Simulation summary

gallium(III) arsenide (F-43m, No. 216), undissociated screw dislocation with interstitial Li at its core,, Burgers vector 1/2⟨110⟩, line along ⟨110⟩, core structure: glide set, reconstructed with a double period, one defect per 16.0 Å of line; HSE06 on r2SCAN geometries (remark: the same calculation in r2SCAN missed its lab check in Si); Eb to the dislocation (Eb > 0 attractive), EF − E_VBM = 0.17 eV: 0.50 eV; Eb to the dislocation (Eb > 0 attractive), EF − E_VBM = 1.16 eV: 1.42 eV
silicon (Fd-3m, No. 227), undissociated screw dislocation with interstitial Be at its core,, Burgers vector 1/2⟨110⟩, line along ⟨110⟩, core structure: glide set, reconstructed with a double period, one defect per 15.4 Å of line; r2SCAN meta-GGA (remark: this method missed its lab check; the clean core has a lower form, which was corrected for); binding energy to the dislocation (positive = attractive) for a mid-gap Fermi level, charge state 0 at the core and +1 in the bulk: 1.05 eV; defect–dislocation binding energy for q = +1, positive for attraction: 0.85 eV; defect–dislocation binding energy for q = 0, positive for attraction: 1.21 eV
silicon carbide (P6_3mc, No. 186), Ni_Si at an a-type edge threading dislocation, 4H crystal, dislocation running along [0001], b = 1/3⟨11-20⟩, plane of glide (1-100), energetically preferred core of those found, line coverage of one defect per 10.1 Å; HSE06 on r2SCAN geometries (remark: the same calculation in r2SCAN missed its lab check in Si; may not be converged with the cell's size; a better reconstructed core would probably bind less); Eb to the dislocation (Eb > 0 attractive), EF − E_VBM = 0.97 eV: 2.69 eV; Eb to the dislocation (Eb > 0 attractive), EF − E_VBM = 1.89 eV: 2.34 eV
indium(III) phosphide (F-43m, No. 216), In-site Ni at a perfect (undissociated) screw dislocation, Burgers vector 1/2⟨110⟩, line along ⟨110⟩, core structure: glide set, reconstructed with a double period, one defect per 16.7 Å of line; r2SCAN meta-GGA (remark: this method missed its lab check in Si); Eb to the dislocation (Eb > 0 attractive), EF − E_VBM = 0.25 eV: 0.84 eV; Eb to the dislocation (Eb > 0 attractive), EF − E_VBM = 0.93 eV: 0.19 eV
Ge (Fd-3m), Al on Ge's site at the Lomer edge dislocation, Burgers vector 1/2⟨110⟩, line along ⟨110⟩, glide plane (001), core structure: 5/7 ring, one defect per 16.1 Å of line; dielectric-dependent r2SCAN hybrid on r2SCAN geometries (remark: the same calculation in r2SCAN missed its lab check in Si; an electronic state is unsure; the crystal between the cell's cores is strongly sheared); defect–dislocation binding energy for q = -1, positive for attraction: 0.61 eV
zinc(II) selenide (F-43m, No. 216), arsenic on the selenium sublattice at the Zn-core 30° Shockley partial dislocation, Burgers vector 1/6⟨112⟩, line along ⟨110⟩, glide plane (111), core structure: glide set, unreconstructed, one defect per 16.0 Å of line; HSE06 on r2SCAN geometries (remark: the same calculation in r2SCAN missed its lab check in Si; includes the potential of a charged line, which depends on the cell); Eb to the dislocation (Eb > 0 attractive), EF − E_VBM = 0.62 eV: 0.72 eV; Eb to the dislocation (Eb > 0 attractive), EF − E_VBM = 2 eV: 0.72 eV
GaSb (F-43m), interstitial O at the Sb core of the 90° Shockley partial, Burgers vector 1/6⟨112⟩, line along ⟨110⟩, glide plane (111), core structure: glide set, with the double-period reconstruction, one defect per 17.3 Å of line; r2SCAN meta-GGA (remark: this method missed its lab check in Si); defect–dislocation binding energy for q = 0, positive for attraction: 0.70 eV
Ta (Im-3m), Ir on Ta's site at the 1/2⟨111⟩ 71° mixed dislocation, Burgers vector 1/2⟨111⟩, line along ⟨111⟩, glide plane (110), one defect per 8.5 Å of line; r2SCAN on PBEsol geometries (remark: this method missed its lab check); defect–dislocation binding energy, positive for attraction: 0.31 eV
carbon (Fd-3m, No. 227), substitutional Co on the C site at the 90° Shockley partial dislocation, Burgers vector 1/6⟨112⟩, line along ⟨110⟩, glide plane (111), core structure: glide set, with the double-period reconstruction, one defect per 10.1 Å of line; dielectric-dependent r2SCAN hybrid on r2SCAN geometries (remark: the same calculation in r2SCAN missed its lab check in Si); defect–dislocation binding energy for q = 0, positive for attraction: 3.06 eV
aluminum nitride (P6_3mc, No. 186), cadmium on the aluminum sublattice at a threading screw dislocation with b = [0001], b = [0001], u = [0001], lowest-energy core of those found, linear defect density 1/(10.0 Å); r2SCAN meta-GGA (remark: this method missed its lab check in Si); defect–dislocation binding energy for q = -1, positive for attraction: 2.84 eV; defect–dislocation binding energy for q = 0, positive for attraction: 3.80 eV
gold (Fm-3m, No. 225), scandium replacing gold at the 60-degree (1/2)⟨110⟩ dislocation, b = 1/2⟨110⟩, line direction ⟨110⟩, slip plane (111), defect spacing of 8.7 Å along the line; DFT (PBEsol) (remark: the same calculation in r2SCAN missed its lab check in other metals); defect–dislocation binding energy, positive for attraction: 0.04 eV
GaN (P63mc), Fe on Ga's site at the threading edge (a-type) dislocation, Burgers vector 1/3⟨11-20⟩, line along [0001], glide plane (1-100), core structure: 8 ring, one defect per 10.4 Å of line; r2SCAN meta-GGA (remark: this method missed its lab check in Si); defect–dislocation binding energy for q = 0, positive for attraction: 0.54 eV; defect–dislocation binding energy for q = +1, positive for attraction: 1.41 eV